Simulation summary

a free-standing (111) film of 6 cation layers cut from polar orthorhombic (Pca21) Hf0.5Zr0.5O2, polar axis c, Hf and Zr in alternate planes, with 1 × (OH⁻ added on the positive face and H⁺ added on the negative face), doped with 2 Gd for Hf and 1 O vacancy per 45 Å² cell, dopants in the outermost cation layer at the polarization's positive face by r2SCAN on r2SCAN+rVV10 geometries (remark: the same calculation in r2SCAN+rVV10 missed its lab check; includes a lasting rearrangement of the host; the doped film is only metastable with the dopants in the middle) → segregation energy from the film's middle (negative if favorable) -1.157 eV per Gd